{"formula": "TlGaP4O12", "sg": "C2/m", "xc": "DFT (r2SCAN)", "n(Ga 4p) per atom summed over filled states": 0.8, "barycentre of the filled part of the Ga 4p band referenced to the valence band edge E_v [eV]": -5.90, "n(P 3p) per atom summed over filled states": 1.1, "barycentre of the filled part of the P 3p band referenced to the valence band edge E_v [eV]": -6.14, "n(O 2p) per atom summed over filled states": 4.9, "barycentre of the filled part of the O 2p band referenced to the valence band edge E_v [eV]": -3.45}
{"formula": "cubic MoTl2LiF6", "sg": "Fm-3m, cubic", "xc": "r2SCAN+U", "n(Tl 6s) per atom summed over filled states": 1.9, "barycentre of the filled part of the Tl 6s band referenced to the valence band edge E_v [eV]": -2.80, "n(Tl 6p) per atom summed over filled states": 0.4, "barycentre of the filled part of the Tl 6p band referenced to the valence band edge E_v [eV]": -4.33, "n(Mo 4d) per atom summed over filled states": 3.9, "barycentre of the filled part of the Mo 4d band referenced to the valence band edge E_v [eV]": -2.43}